Simulation summary

Q: What does r²SCAN+U give for CrTaMoO6 [C2/c]?
A: The stiffness matrix element C$_{46}$ is -21.0 GPa.

Q: What does r²SCAN+rVV10 give for MnP$_{2}$S$_{8}$ [#2]?
A: The stiffness matrix element C$_{11}$ is 94.5 GPa, the stiffness matrix element C$_{12}$ is 10.7 GPa, the stiffness matrix element C$_{13}$ is 12.2 GPa, the stiffness matrix element C$_{22}$ is 30.8 GPa, the stiffness matrix element C$_{23}$ is 21.0 GPa and the stiffness matrix element C$_{33}$ is 49.7 GPa.

Task: estimate the r²SCAN result for LaYCo4P4 [P4/mmm].
Answer: stiffness matrix element C$_{11}$ 289 GPa, stiffness matrix element C$_{12}$ 57.9 GPa, stiffness matrix element C$_{13}$ 94.5 GPa, stiffness matrix element C$_{33}$ 157 GPa, stiffness matrix element C$_{44}$ 94.4 GPa and stiffness matrix element C$_{66}$ 94.7 GPa

Q: What does r²SCAN give for La4NiPt [P21/m]?
A: The stiffness matrix element C$_{46}$ is -4.0 GPa.

Q: What does r²SCAN give for CoLa$_{3}$Ru [#11]?
A: The stiffness matrix element C$_{11}$ is 97.6 GPa, the stiffness matrix element C$_{12}$ is 40.2 GPa, the stiffness matrix element C$_{13}$ is 44.1 GPa, the stiffness matrix element C$_{22}$ is 71.3 GPa, the stiffness matrix element C$_{23}$ is 45.1 GPa and the stiffness matrix element C$_{33}$ is 48.4 GPa.

Q: What does r²SCAN+rVV10 give for Ag$_{2}$CuGeTe$_{4}$ [#82]?
A: The stiffness matrix element C$_{16}$ is -0.2 GPa.

Q: What does r²SCAN give for CaPtGeO6 [P-31c]?
A: The stiffness matrix element C$_{11}$ is 258 GPa, the stiffness matrix element C$_{12}$ is 120 GPa, the stiffness matrix element C$_{13}$ is 71.8 GPa, the stiffness matrix element C$_{33}$ is 121 GPa, the stiffness matrix element C$_{44}$ is 51.1 GPa and the stiffness matrix element C$_{15}$ is 14.7 GPa.

Task: estimate the r²SCAN+U+rVV10 result for Br$_{2}$Fe [#12] (remark: elastically unstable).
Answer: stiffness matrix element C$_{44}$ 4.8 GPa, stiffness matrix element C$_{55}$ 6.7 GPa, stiffness matrix element C$_{66}$ -7.0 GPa, stiffness matrix element C$_{15}$ -1.8 GPa, stiffness matrix element C$_{25}$ 1.8 GPa and stiffness matrix element C$_{35}$ -0.1 GPa

Q: What does r²SCAN+rVV10 give for Cu2Ga2Te3S [C2]?
A: The stiffness matrix element C$_{46}$ is -0.3 GPa.

Task: estimate the r²SCAN result for AuSSn$_{2}$ [#166].
Answer: stiffness matrix element C$_{11}$ 85.6 GPa, stiffness matrix element C$_{12}$ 42.9 GPa, stiffness matrix element C$_{13}$ 60.4 GPa, stiffness matrix element C$_{33}$ 118 GPa, stiffness matrix element C$_{44}$ 36.1 GPa and stiffness matrix element C$_{14}$ 13.7 GPa

Q: What does r²SCAN give for GaIrSn$_{3}$ [#12]?
A: The stiffness matrix element C$_{46}$ is -1.3 GPa.

Task: estimate the r²SCAN result for Ga$_{2}$YZn$_{10}$ [#69].
Answer: stiffness matrix element C$_{44}$ 68.1 GPa, stiffness matrix element C$_{55}$ 28.2 GPa and stiffness matrix element C$_{66}$ 44.0 GPa

Task: estimate the r²SCAN result for B$_{4}$CaFe$_{4}$ [#86].
Answer: stiffness matrix element C$_{11}$ 286 GPa, stiffness matrix element C$_{12}$ 102 GPa, stiffness matrix element C$_{13}$ 46.6 GPa, stiffness matrix element C$_{33}$ 469 GPa, stiffness matrix element C$_{44}$ 120 GPa and stiffness matrix element C$_{66}$ 126 GPa

Q: What does r²SCAN+rVV10 give for C12H11ClN2O [P21]?
A: The stiffness matrix element C$_{11}$ is 17.3 GPa, the stiffness matrix element C$_{12}$ is 6.7 GPa, the stiffness matrix element C$_{13}$ is 14.7 GPa, the stiffness matrix element C$_{22}$ is 13.9 GPa, the stiffness matrix element C$_{23}$ is 7.3 GPa and the stiffness matrix element C$_{33}$ is 23.3 GPa.

Q: What does r²SCAN+U give for BCrF$_{5}$ [#15]?
A: The stiffness matrix element C$_{11}$ is 21.0 GPa, the stiffness matrix element C$_{12}$ is 8.7 GPa, the stiffness matrix element C$_{13}$ is 14.3 GPa, the stiffness matrix element C$_{22}$ is 12.8 GPa, the stiffness matrix element C$_{23}$ is 3.1 GPa and the stiffness matrix element C$_{33}$ is 57.9 GPa.

Q: What does r²SCAN+rVV10 give for C$_{7}$H$_{5}$KO$_{5}$S [#2]?
A: The stiffness matrix element C$_{24}$ is -6.2 GPa, the stiffness matrix element C$_{25}$ is -2.7 GPa, the stiffness matrix element C$_{26}$ is -1.3 GPa, the stiffness matrix element C$_{34}$ is -26.3 GPa, the stiffness matrix element C$_{35}$ is -17.1 GPa and the stiffness matrix element C$_{36}$ is 5.8 GPa.